{"formula": "(-111)-oriented monoclinic HfO2 after surface hydroxylation (2.3 × 10¹⁴ terminal and 2.3 × 10¹⁴ bridging OH groups/cm²)", "case": "surface Hf atom (bonded to 7 O; 1.5 Å below the adsorbate-free surface's top heavy atom) beside intact adsorbed WCl6, coverage 0.76 per nm²", "xc": "r²SCAN on r²SCAN+rVV10 geometries", "remark": "at best metastable, as a reacted form is lower; a bond of the surface opens", "atoms-in-molecules (AIM) charge on Hf in the ground state [e]": 2.67, "net Bader charge of the core-ionized hafnium atom, core-hole charge included [e]": 2.84}
{"formula": "HfZrO4", "sg": "Pc", "case": "La on Hf's site next to a vacancy of O, polar orthorhombic phase, Hf and Zr in alternate (001) planes, charge -1, on the O site with 2 Hf at 2.04 to 2.13 Å and 1 Zr at 2.17 Å, atom: Hf with 6 O at 2.03 to 2.24 Å, 2.2 Å from the defect", "xc": "DFT (r2SCAN)", "remark": "the vacancy's electrons may be shared out unevenly", "QTAIM atomic charge of Hf in the ground state [e]": 2.27, "Bader charge difference Δq of Hf (defective minus pristine crystal) [e]": -0.39}
{"formula": "cubic Y2O3", "case": "defect pair of Hf incorporated on the Y sublattice and a H interstitial defect, charge 0, on the Y site with 6 O at 2.28 Å, atom: Hf with 6 O at 2.06 to 2.14 Å, part of the defect", "xc": "DFT (r2SCAN)", "QTAIM atomic charge of Hf in the ground state [e]": 2.62}
{"formula": "β-Si3N4", "sg": "P63/m, No. 176", "case": "defect pair of Hf incorporated on the Si sublattice and Mg incorporated on the Si sublattice, charge 0, atom: Hf with 5 N at 1.87 to 2.86 Å, part of the defect", "xc": "DFT (r2SCAN)", "QTAIM atomic charge of Hf in the ground state [e]": 2.24}
{"formula": "W(001)/orthorhombic Hf0.5Zr0.5O2/W(001) stack", "case": "Hf atom (bonded to 3 O at 2.03 to 2.10 Å, 2 W at 3.12 to 3.29 Å and 1 Hf at 3.39 Å; 2.3 Å from the defect's centre; 2.1 Å into the orthorhombic Hf0.5Zr0.5O2 from the electrode's outer plane that the polarization points towards) at an O vacancy (4.1 Å into the orthorhombic Hf0.5Zr0.5O2 from the electrode's outer plane that the polarization points towards) in a stack", "xc": "DFT (r2SCAN)", "remark": "one small model of the interface", "hafnium net charge from Bader partitioning of the ground-state density [e]": 1.84, "screening charge (electrons gained) on the core-hole atom in bands within roughly 1 eV of EF": 0.11}
{"formula": "Hf atom inserted into amorphous Hf41Si11N48", "case": "relaxed from the largest voids, mean over sites", "xc": "DFT (r2SCAN)", "remark": "a learned potential made the glass", "net Bader charge on Hf at the saddle point of the lowest-barrier jump [e]": 1.68, "volume of the Bader basin of Hf at the easiest hop's saddle [Å3]": 14.4, "magnetic moment of Hf at the saddle point of the jump with the lowest migration barrier [μ_B]": 0, "closest-atom distance from Hf at the transition state of the lowest-barrier diffusion hop [Å]": 2.08}